DFT results

Task: estimate the r²SCAN+rVV10 result for Ru2In3 in I4/mmm.
Answer: shear modulus 60 GPa and Young's modulus 158 GPa

Q: What does r2SCAN give for Li1 Mg22 Y6 in #225?
A: The shear modulus is 27 GPa and the Young's modulus is 67 GPa.

Q: What does r2SCAN give for Al1 Ir1 Y6 in #26?
A: The shear modulus is 22 GPa and the Young's modulus is 58 GPa.

Task: estimate the r2SCAN result for Tc1 Ti1 in #221.
Answer: shear modulus 72.8 GPa and Young's modulus 196 GPa

Q: What does r2SCAN give for Al25 Co21 Cu6 Ge2 in #166?
A: The shear modulus is 99 GPa and the Young's modulus is 247 GPa.

Q: What does r2SCAN give for Cu1 Ir2 La3 in #62?
A: The shear modulus is 19 GPa and the Young's modulus is 52 GPa.

Task: estimate the r²SCAN+rVV10 result for Cs2LiAlAs2 in Pmmn.
Answer: shear modulus 18 GPa and Young's modulus 44 GPa

Task: estimate the r2SCAN result for L12 Ni3Ge.
Answer: shear modulus 99 GPa and Young's modulus 257 GPa

Task: estimate the r2SCAN result for B1 Ir1 Pd2 in #62.
Answer: shear modulus 47 GPa and Young's modulus 133 GPa

Task: estimate the r2SCAN result for CaRh2ZnP in P4/nmm.
Answer: shear modulus 52 GPa and Young's modulus 138 GPa

Q: What does r2SCAN give for Al4 Os1 Re3 Si4 in #99?
A: The shear modulus is 149 GPa and the Young's modulus is 366 GPa.

Task: estimate the r²SCAN+rVV10 result for Ge4 O25 Re2 V4 in #2.
Answer: shear modulus 13 GPa and Young's modulus 33 GPa

Q: What does r2SCAN give for Ir8 Pb1 W1 in #139?
A: The shear modulus is 64 GPa and the Young's modulus is 164 GPa.

Task: estimate the r²SCAN+rVV10 result for SnP2N4 in Pna21.
Answer: shear modulus 73 GPa and Young's modulus 178 GPa

Task: estimate the PBEsol result for B1 Nb11 Si11 Ta1 in #38.
Answer: shear modulus 105 GPa and Young's modulus 269 GPa

Task: estimate the r2SCAN result for Zn5OS4 in I-4.
Answer: shear modulus 37 GPa and Young's modulus 97 GPa

Task: estimate the r2SCAN result for Be1 Si3 Ta3 V2 in #62.
Answer: shear modulus 93 GPa and Young's modulus 242 GPa

Q: What does r2SCAN give for CsAlGeO4 in P21?
A: The shear modulus is 23 GPa and the Young's modulus is 60 GPa.

Task: estimate the r²SCAN+D4 result for Bi2 S1 Se2 in #166.
Answer: shear modulus 19 GPa and Young's modulus 48 GPa

Q: What does r2SCAN give for Be5 Ge2 N10 Si3 in #33?
A: The shear modulus is 174 GPa and the Young's modulus is 415 GPa.

Task: estimate the r2SCAN result for GeSi39C40 in P3m1.
Answer: shear modulus 199 GPa and Young's modulus 461 GPa

Task: estimate the r2SCAN result for β1-NiZn.
Answer: shear modulus 71 GPa and Young's modulus 186 GPa

Task: estimate the r2SCAN result for Gd1 O28 Sn2 Ta1 V8 in #14.
Answer: shear modulus 28 GPa and Young's modulus 67 GPa

Task: estimate the r2SCAN result for Ag1 Hf1 in #63.
Answer: shear modulus 27.3 GPa and Young's modulus 76.1 GPa